Ce2SeF4 (space group R-3m)
functional: r2SCAN+D4
remark: the magnetic order is undecided
magnetization M: 0.00 Bohr magnetons per atom

Ce$_{2}$Ni$_{3}$ZnSi$_{4}$ (space group #115)
functional: r²SCAN
magnetization M: 0.00 Bohr magnetons per atom

La$_{5}$CoGa$_{2}$ (space group #55)
functional: r2SCAN+rVV10
magnetization M: 0.00 Bohr magnetons per atom

Nd4B4O11F2 (space group C2/c)
functional: r2SCAN+rVV10
remark: 4f moments left out
magnetization M: 0.00 Bohr magnetons per atom

BaSnGe$_{3}$O$_{9}$ (space group #188)
functional: r2SCANh
magnetization M: 0.00 Bohr magnetons per atom

Ho$_{3}$Mg$_{8}$ (space group #166)
functional: r2SCAN+rVV10
remark: 4f moments left out
magnetization M: 0.00 Bohr magnetons per atom

Nb$_{4}$CoSi (space group #124)
functional: r²SCAN
magnetization M: 0.00 Bohr magnetons per atom

ZrNbAl$_{6}$ (space group #123)
functional: r²SCAN
magnetization M: 0.00 Bohr magnetons per atom

TiNiTeO6 (space group P4_2nm)
functional: r2SCAN+U
magnetization M: 0.00 Bohr magnetons per atom

Ag$_{3}$Al$_{5}$ (space group #160)
functional: r²SCAN
magnetization M: 0.00 Bohr magnetons per atom

Y$_{2}$N (space group #166)
functional: r²SCAN
magnetization M: 0.00 Bohr magnetons per atom

CdIn$_{2}$SnP$_{4}$ (space group #121)
functional: r2SCAN+rVV10
magnetization M: 0.00 Bohr magnetons per atom

LiTbO2 (space group Pnma)
functional: r²SCAN
remark: 4f moments left out
magnetization M: 0.00 Bohr magnetons per atom

Ni$_{4}$O(PO$_{4}$)$_{2}$ (space group #14)
functional: r2SCAN+U
remark: the magnetic order is undecided
magnetization M: 0.27 Bohr magnetons per atom

CaAs$_{2}$O$_{6}$ (space group #136)
functional: r²SCAN
magnetization M: 0.00 Bohr magnetons per atom

RaCu$_{2}$O$_{2}$ (space group #141)
functional: r²SCAN
magnetization M: 0.00 Bohr magnetons per atom